crystal & system & functional & result \\
\hline
gaseous Mo(NtBu)2F2 & - & PBE0-D3(BJ) & r(Mo-N) between the central atom and the ligand 1.716 Å; r(Mo-F) between the central atom and the ligand 1.873 Å; partial charge on the central Mo from IAO population analysis 1.66 e; QTAIM charge on the central Mo 2.50 e \\
gaseous Mo((CH3)3CN)2Cl2 & - & PBE0-D3(BJ) & d(Mo-N), central atom to ligand 1.712 Å; d(Mo-Cl), central atom to ligand 2.289 Å; q(Mo) from IAO population analysis, central atom 1.28 e; Bader charge of the central Mo atom 2.20 e \\
gas-phase reaction Mo(N(CH3)2)4 + SiH3NHSiH3 → Mo(N(SiH3)2)(N(CH3)2)3 + HN(CH3)2 & second reactant: a molecular model of an imide bridge; surface modeled: silicon nitride & ωB97X-D3(BJ) & new Mo–N bond length in the first product 2.00 Å; Mayer bond order of the new Mo-N bond in the first product 0.79; first product's Hirshfeld charge on molybdenum 0.66 e; H-N bond length in the second product (bond formed by the reaction) 1.01 Å; Mayer bond index for the H-N bond formed in the second product 0.98 \\
gas-phase protolysis MoH2Cp2 + N2H4 → MoH(NH2NH)Cp2 + H2 & - & ωB97X-D3(BJ) & new Mo–N bond length in the first product 2.04 Å; Mayer bond order of the new Mo-N bond in the first product 1.01; first product's Hirshfeld charge on molybdenum 0.47 e; d(H–H) of the new bond in the second product 0.76 Å; Mayer bond order between the two newly bonded H atoms of the second product 1.00 \\
gaseous Mo(NCMe)2 & name: bis(acetonitrile)molybdenum & ωB97X-D3(BJ) & centre-to-ligand Mo–N distance 2.104 Å; N-Mo-N bond angle 180 deg \\
gaseous Mo(NtBu)2H & name: bis(tert-butylimido)hydridomolybdenum & ωB97X-D3(BJ) & centre-to-ligand Mo–N distance 1.722 Å; centre-to-ligand Mo–H distance 1.734 Å; angle between the Mo–H and Mo–N bonds 107 deg; N-Mo-N bond angle 114 deg \\